DFT results

1. SrCdAsI [R-3m, #166], -1% (0001) biaxial strain: PET-OMat-S+D3(BJ) (machine-learned potential) min. optical phonon freq. at Γ (imag. as negative) 27.09 cm^-1